A neutral Al interstitial in In3AlP4 (R-3m) (32-atom cell, from the pure elements) was studied in GGA-PBEsol, where its formation enthalpy equals 0.0 eV.